Calculated properties

We ran DFT (PBE) on MgSnGe2As4 [Cm] (remark: doubtful) and found that its electronic DOS in a window of about ±0.2 eV centered on the Fermi energy is 0.099 states/eV per atom.
When Sr2FeBiO6 [Fm-3m] is calculated with RPBE (remark: not the ground state; doubtful), the electronic DOS in a window of about ±0.2 eV centered on the Fermi energy is 0.132 states/eV per atom and the spin polarization near the Fermi level is -70.45 %.
We ran TPSS on B11 TiAg [P4/nmm] and found that its electronic DOS in a window of about ±0.2 eV centered on the Fermi energy is 0.459 states/eV per atom and its average band velocity magnitude at EF is 4.012 10⁵ m/s.
When VRh3 [Pm-3m] is calculated with PBEsol+SOC, the electronic DOS in a window of about ±0.2 eV centered on the Fermi energy is 0.592 states/eV per atom and the average band velocity magnitude at EF is 4.838 10⁵ m/s.
When NiRu [P4/mmm] is calculated with DFT (PBE), the electronic DOS in a window of about ±0.2 eV centered on the Fermi energy is 1.424 states/eV per atom and the average band velocity magnitude at EF is 3.617 10⁵ m/s.
We ran DFT (LDA) on Fe2CoNiB2 [Fmm2] and found that its electronic DOS in a window of about ±0.2 eV centered on the Fermi energy is 1.108 states/eV per atom, its spin polarization near the Fermi level is -31.05 % and its maximum site-projected spin moment is 1.274 μ_B.
When TaNbC2 [P4/mmm] is calculated with DFT (r2SCAN) (remark: doubtful), the electronic DOS in a window of about ±0.2 eV centered on the Fermi energy is 0.329 states/eV per atom.
We ran DFT (PBE) on NbMoRu2 [P4/mmm] (+1.5% biaxial strain in (100), no Poisson relaxation) and found that its electronic DOS in a window of about ±0.2 eV centered on the Fermi energy is 1.141 states/eV per atom.